Calculated properties

1. WCo₅Si₄ (P4/mmm): PET-OMat-S (machine-learned potential) atomic volume 11 A^3/atom
2. Si2HCl5 (P21/c), at 0.5 GPa: HSE06+D3(BJ) atomic volume 25 A^3/atom
3. Sn₂Si₂CGe₃ (Cmm2): DFT-LDA atomic volume 21 A^3/atom
4. PtSnTe₄ (C2/m): vdW-DF2 atomic volume 34 A^3/atom
5. Sn₂Li₂La₃ (Immm), ε_biax = -1.2% in the (001) plane: PET-MAD-S 1.6 (machine-learned potential) atomic volume 29 A^3/atom
6. Mo₂Ti (Fd3̄m): GGA-PBEsol atomic volume 16 A^3/atom
7. Pb₂NaLiCl₆ (R3), ordered, space group R3, 38% unlike pairs: PET-OMAD-S (machine-learned potential) atomic volume 27 A^3/atom
8. Al₅RhTi₂ (C2/m): TM atomic volume 15 A^3/atom
9. InNiTi₆ (Pm3̄), at a pressure of 1.5 GPa: AM05 atomic volume 16 A^3/atom
10. Sn₆S₅ (C2/m), uniaxial [001] strain of +1.6%: GGA-PBEsol atomic volume 24 A^3/atom
11. Sn₄GeTe₅ (I4/mmm), uniaxial [001] strain of +1.5%: MS0 atomic volume 31 A^3/atom
12. C₄O₂Se₄ (P2₁/c), at a pressure of 6 GPa: rVV10 atomic volume 15 A^3/atom
13. Ni₂Co₂Fe (R3m): GGA-PBEsol atomic volume 11 A^3/atom
14. MoMgSe₄ (P2/c): PET-MAD-S 1.6 (machine-learned potential) atomic volume 23 A^3/atom
15. Ag₃Cd (P6₃/mmc), ε_biax = -0.75% in the (0001) plane: CHGNet 0.3.0 (machine-learned potential) atomic volume 19 A^3/atom
16. Sn2TiO4 (P42/mbc), -3% uniaxial strain along [110]: GGA-PBEsol atomic volume 15 A^3/atom
17. CoFe₂ (I4/mmm): GGA-PBEsol atomic volume 11 A^3/atom
18. CrCu₂GeSe₄ (I4̄2m), ε_biax = -1.5% in the (001) plane: CHGNet 0.3.0 (machine-learned potential) atomic volume 23 A^3/atom
19. Pd₂MoTi₃ (P3̄m1), at a pressure of 4 GPa: GGA-PBEsol atomic volume 15 A^3/atom
20. InAu₂Ti₃ (P4/mmm), at a pressure of 4 GPa: PET-OMat-S (machine-learned potential) atomic volume 17 A^3/atom
21. BaSrO2 (P-6m2), -2% uniaxial strain along [11-20]: rigid-ion Morse (force field) atomic volume 19 A^3/atom
22. Sc5GaTe4 (I4/m): PET-OMat-S (machine-learned potential) atomic volume 25 A^3/atom
23. HfLaSbO₆ (P312), ε_biax = +1% in the (112̄0) plane: GGA-PBEsol atomic volume 14 A^3/atom
24. Ta₂HfTe₆ (C2/m), at a pressure of 3 GPa: r²SCAN+D3(BJ) atomic volume 26 A^3/atom